ordered Ga<sub>0.5</sub>Al<sub>0.5</sub>N [P3m1], P3m1 order with 17% unlike pairs
functional: PBE0@PBE
calculated E<sub>gap</sub>: 4.4 eV

strontium hydride fluoride [F-43m]
functional: DFT (LDA)
calculated direct band gap: 4.362 eV

BeO [Fm-3m]
functional: DFT (PBEsol)
remark: doubtful; without LO-TO splitting
highest Γ-point phonon frequency: 143 1/cm
experiment: BeO (bromellite, P63mc): highest zone-centre phonon = 1097 cm⁻¹ (Raman)

CoGa2O4 [Fd-3m], +2% uniaxial strain along [110]
functional: DFT (PBE)
V/N: 11 Å³/atom

2H-silver
functional: GFN1-xTB (tight binding)
minimum optical phonon frequency ω<sub>min</sub> at the Γ point (imaginary modes negative): 65.69 1/cm

beta-germanium nitride, started as P63/m
functional: SevenNet-l3i5+D3(BJ) (machine-learned potential)
V/N: 12 Å³/atom

Ba2LaNbO6 [C2/m]
functional: DFT (PBEsol)
B<sub>0</sub>: 130 GPa

Sc<sub>3</sub>BSn [Pm-3m], on the lattice of Sc3BPb
functional: DFT (PBEsol)
calculated E<sub>gap</sub>: 0.0 eV

TiWNb5Ru7 [Amm2]
functional: DFT (LDA)
remark: doubtful: it includes the strain energy of another functional's geometry
enthalpy of formation: -0.2 eV/atom

orthorhombic TiNiSi, +2% biaxial strain in the (001) plane
functional: DFT (r2SCAN)
mean density of states in a window of roughly ±0.4 eV centred on E<sub>F</sub>: 0.511 states/eV per atom

AlBNP [P-6m2], +2% uniaxial strain along [11-20]
functional: PBE+D3(BJ)
cell parameter along the c axis: 6.501 Å
volumetric mass density: 2.420 g/cm^3
mean nearest-neighbour (NN) spacing: 1.826 Å
minimum first-shell distance around N: 1.829 Å
longest N bond length in the first coordination shell: 1.837 Å
average lateral strain: -0.377 %

cadmium thiogallate [Fd-3m]
functional: optB88-vdW
B<sub>0</sub>: 73 GPa